Computed values

When SiH2F on the Ni/Si-terminated NiSi(010) surface (b < a < c setting) is calculated with rev-vdW-DF2 (remark: a bond is so stretched that an adsorbate may be little more than its pieces; some starts fell apart, so it may be short-lived), the shortest Si–Ni bond length between adsorbate and surface is 2.27 Å, the shortest Si-Si bond length at the adsorbate/surface interface is 2.33 Å, the shortest H–Si bond length between adsorbate and surface is 1.65 Å, the shortest H–Ni bond length between adsorbate and surface is 1.61 Å, the d(F–Si) in the adsorbate is 1.61 Å and the d(Si–H) in the adsorbate is 1.75 Å.